Computed values

bare Mo(110) surface, surface Mo atom (bonded to 10 Mo, and to N of the adsorbate; 0.1 Å above the adsorbate-free surface's top heavy atom; one of 3 alike) beside the adsorbed product of the step NMe2* → NMe* + CH3* (earlier: NMe2 is adsorbed alone), 0.89 nm⁻² coverage / PBEsol ΔSCF on r²SCAN+rVV10 geometries (remark: its lab check passed, but had no case like this; the product may have lower forms) / core-level Mo 3d5/2 binding energy (from the Fermi level, calibrated to one measured line): 227.84 eV / core-level Mo 3d5/2 binding-energy shift (relative to the substrate's own line): -0.06 eV